Calculated properties

r2SCAN meta-GGA run on yttrium magnesium germanide (Y2MgGe2) [P4/mbm], (100) face, outermost layer Mg, subsurface Ge finished: vacuum work function = 3.88 eV
r2SCAN meta-GGA run on La2C2Cl(100) surface [C2/c], outermost layer half a plane of Cl, subsurface La finished: vacuum work function = 3.34 eV
r2SCAN meta-GGA run on yttrium nickel arsenide (Y2Ni12As7) [P-6], (11-20) face, outermost layer Y (out of Y2As), subsurface As finished: vacuum work function = 3.73 eV
r2SCAN meta-GGA run on iron tin silicide (Fe6SnSi) [P4/mmm], (001) face, outermost layer 2 Fe, subsurface FeSi finished: vacuum work function = 4.33 eV
r2SCAN meta-GGA run on yttrium rhodium silicide (YRh3Si2) [Imma], (101) face, outermost layer half a plane of Rh, subsurface 2 Si finished: vacuum work function = 4.52 eV
r2SCAN meta-GGA run on Pt4Zn3Al [I4/mmm], (001) surface, ending in half a plane of Zn over 2 Pt finished: vacuum work function = 4.20 eV
r2SCAN meta-GGA run on barium yttrium sulfide (BaY4S6) [Cmcm], (001) face, outermost layer BaS, subsurface S finished: vacuum work function = 2.27 eV
r2SCAN meta-GGA run on Sr2FeMoO6 [Fm-3m], (111) surface, ending in SrO3 over Mo finished: vacuum work function = 3.64 eV
r2SCAN meta-GGA run on Mn-Fe compound Mn5Fe3 [Cmmm], (010) face, outermost layer 4 Mn, subsurface MnFe3 finished: vacuum work function = 4.62 eV
r2SCAN meta-GGA run on RuSi4P4(101) surface [P1], outermost layer half a plane of P, subsurface P and Si finished: vacuum work function = 5.19 eV
r2SCAN meta-GGA run on CaCo3Si2 [P6/mmm], (10-10) surface, ending in Si over 2 Co finished: vacuum work function = 4.82 eV
r2SCAN meta-GGA run on hafnium boride (Hf3B4) [Immm], (101) face, outermost layer B, subsurface Hf and B finished: vacuum work function = 4.56 eV